{"formula": "ZrO2", "sg": "P42/nmc", "xc": "GLLB-SC", "remark": "doubtful", "harmonic average of the effective mass of holes over crystal directions [m₀]": 2.169}
{"formula": "ordered Mg0.5Cd0.5S", "sg": "R-3m, no. 166", "case": "under biaxial strain of -1.5% in the (0001) plane", "xc": "GGA-PBE", "harmonic average of the effective mass of holes over crystal directions [m₀]": 0.724, "strain energy per atom [meV per atom]": 4.237, "average of the two in-plane principal stresses (tension taken as positive) [GPa]": -2.220}